[HSE06-D3(BJ)//r²SCAN+rVV10] CuCl(110) surface, reaction Cu* + CO(g) → Cu(CO)* at a top Cu atom (originally bonded to 3 Cl), lateral cell area of 1.60 nm² (remark: not checked against measurements; the whole slab distorted, so it may not be the real surface): reaction energy of the ligand's uptake = -0.81 eV
[RPBE//r²SCAN+rVV10] LaCl3(10-10) surface, reaction La(Me2amd)* + Cl* + H(Me2amd)(g) → La(Me2amd)2* + HCl(g) (Me2amd = N,N'-dimethylacetamidinate) at a top La atom (originally bonded to 8 Cl), lateral cell area of 1.96 nm² (remark: not checked against measurements): reaction energy of the ligand's uptake = 1.24 eV
[r²SCAN+rVV10] fluorinated alpha-Al2O3(0001), 10.2 F/nm², reaction Al(NMe3)* + NMe3(g) → Al(NMe3)2* at a top Al atom (originally bonded to 3 F and 3 O), restructured surface, 1.37 nm² supercell (remark: not checked against measurements; a state may be metastable; the surface has many rebuilt forms, and lower ones may exist): reaction energy of the ligand's uptake = -0.33 eV
[rev-vdW-DF2//r²SCAN+rVV10] fluorinated rutile SnO2(110), with 9.3 F per nm², reaction SnH3* + F* + H2(g) → SnH4* + HF(g) at a top Sn atom (originally bonded to 5 O and 1 F), 1.29 nm² cell (remark: not checked against measurements; a state may be metastable; sensitive to the slab's thickness; the last uptake includes an O atom's return to its site): reaction energy of the ligand's uptake = 0.92 eV